Calculated properties

At the PET-OMAD-S (machine-learned potential) level, HgZnTe2 (space group P3m1, No. 156) (remark: without LO-TO splitting) shows a highest zone-center phonon frequency of 182 cm⁻¹.

At the MACE-MPA-0 (machine-learned potential) level, BaAuO2 (space group P6_3/mmc, No. 194) shows a lowest optical phonon at the zone centre (negative if imaginary) of 28.25 cm⁻¹.

At the SevenNet-l3i5 (machine-learned potential) level, Ta2Ru3Al (space group P4/mmm, No. 123) (remark: without LO-TO splitting) shows a highest zone-center phonon frequency of 371 cm⁻¹.

According to LDA, GePTe3 (space group R-3) (+1.5% biaxial strain in the (0001) plane) has a volume of 27.9 Å³ per atom.

According to PBE0, Sr2ZrTiO6 (space group C2/m, No. 12) (+0.8% biaxial strain in the (001) plane) has a calculated smallest direct gap of 4.934 eV.

At the PBEsol level, Mg2Zn2HfSnO8 (space group C2/m, No. 12) (remark: without LO-TO splitting) shows a highest zone-center phonon frequency of 669 cm⁻¹.

According to PET-OMat-S (machine-learned potential), In5N3As2 (space group R-3m) has a formation energy of 0.28 eV per atom.

According to PBEsol, MgAu2SnSe3Te (space group Cm, No. 8) has a formation energy of -0.30 eV per atom.

According to PBEsol, InAlPAs (space group P3m1) (+1.5% shear strain between [1-100] and [0001]) has a lowest optical phonon at the zone centre (negative if imaginary) of 40.63 cm⁻¹.

According to LDA, Zr2CuAs4 (space group P-4m2, No. 115) (+1.5% biaxial strain in the (001) plane, other dimensions held) has a density of states within about 0.2 eV of the Fermi level of 0.263 states/eV per atom, an energy relative to the unstrained cell of 7.170 meV/atom and a mean in-plane stress, positive in tension of 4.232 GPa.

At the HSE06 level, Ga2Sb4N3As3 (space group Pmm2, No. 25) shows a lowest optical phonon at the zone centre (negative if imaginary) of -349.5 cm⁻¹.

According to MACE-MPA-0 (machine-learned potential), Ca2SnS3 (space group P-3m1, No. 164) has a shear modulus (Hill average) of 33.24 GPa, a Young's modulus (Hill average) of 83.48 GPa, an elastic constant C11 of 96.46 GPa, an elastic constant C12 of 31.08 GPa, an elastic constant C13 of 40.25 GPa and an elastic constant C33 of 96.85 GPa.

According to mBEEF, Zr2TiVN4 (space group I4/mmm, No. 139) (remark: not the ground state; doubtful) has a net magnetic moment of 0.19 μB per atom.

At the HISS+SOC level, In2SnGeSe4 (space group P2/m, No. 10) shows a calculated band gap of 0.00 eV.

According to PBEsol, Ge3SeTe2 (space group P3m1, No. 156) (remark: doubtful) has a hole mass (harmonic mean over directions) of 0.087 m_e.

According to optB88-vdW, TaPSe (space group Immm) has a lowest optical phonon at the zone centre (negative if imaginary) of 94.48 cm⁻¹.